TiFe2Al (#225) was studied in RPA@PBEsol (remark: doubtful: it includes the strain energy of another functional's geometry), where its E_f equals -0.37 eV/atom.
WMoRuRh (#123) (superlattice period 4 + 4) was studied in r²SCAN, where its E_f equals -0.04 eV/atom.
orthorhombic Ga2Se3 (#44) was studied in r²SCAN, where its E_f equals -0.70 eV/atom. When Ga2Se3 (cubic, F-43m) is measured, the formation enthalpy is -408.8 kJ/mol (298 K).
BSiGeAs (#24) (superlattice period 1 + 1) was studied in LDA (remark: doubtful: it includes the strain energy of another functional's geometry), where its E_f equals 0.01 eV/atom.
Ag4InGa (#12) (superlattice period 2 + 2) was studied in r²SCAN, where its E_f equals -0.01 eV/atom.
Cu2AuGaS4 (#121) was studied in MACE-MPA-0 (machine-learned potential), where its E_f equals -0.29 eV/atom.
Re2S2TeSe (#115) (superlattice period 2 + 2) was studied in HSE (remark: doubtful: it includes the strain energy of another functional's geometry), where its E_f equals -0.50 eV/atom.
cubic perovskite BaNbO3 (#221) was studied in RPA@r2SCAN, where its E_f equals -3.06 eV/atom.
NbSnAs (#129) was studied in HSE (remark: doubtful: it includes the strain energy of another functional's geometry), where its E_f equals -0.19 eV/atom.
Within HSE, HfZrNi2Au2Si4 (#115) (superlattice period 2 + 2) is found to have an E_f of -0.52 eV/atom.
Fe4InGa (#164) (superlattice period 2 + 2) was studied in GGA-PBEsol, where its E_f equals 0.04 eV/atom.
Ti2Mo2GeSi (P4mm) was studied in HSE (remark: doubtful: it includes the strain energy of another functional's geometry), where its E_f equals -0.27 eV/atom.
Hf2Zr2C3S (Cmmm) (1 + 1 superlattice) was studied in r²SCAN, where its E_f equals -1.23 eV/atom.
Within r²SCAN, Cu2CrSbTe4 (#166) (superlattice period 2 + 2) is found to have an E_f of 0.00 eV/atom.
SiGeS4 (P-3m1) (2 + 2 superlattice) was studied in SCAN (remark: doubtful: it includes the strain energy of another functional's geometry), where its E_f equals -0.45 eV/atom.
Within r2SCAN+D4, Sr2AlInBi4 (#51) (superlattice period 2 + 2) is found to have an E_f of -0.40 eV/atom.